formula	symmetry	method	remark	top optical phonon [cm⁻¹]
Fe1 La4 Mn3 Si4	Pmm2	PET-OMat-S (machine-learned potential)	without LO-TO splitting	359